Crystal  Case  Functional  Remark  Potential energy (relative to the slab at rest and the projectile far away) [eV]
fluorinated (-111) surface of monoclinic HfO2 with 18.3 fluorine atoms per square nanometer  one impact of a neutral 75 eV Ar atom, normal incidence, aimed 0.1 Å from the highest atom (F), path passing 0.08 Å from F 1.8 Å above the top and 0.69 Å from Hf at the top, slab at 0 K, at peak force on the projectile  PBEsol on r2SCAN geometries  not checked against measurements; one trajectory, not a mean  31.25
α-cristobalite SiO2(101) with 4.9 single silanols per nm², after adding 2.5 HF per nm²  one impact of a neutral 50 eV Ar atom, incident along the normal, on a line that passes 1.30 Å from O 1.1 Å below the top and 0.26 Å from Si 2.1 Å below the top, slab at 0 K, at the moment of the greatest force on the projectile  r2SCAN+rVV10 on r2SCAN geometries  not checked against measurements; one trajectory, not a mean  25.75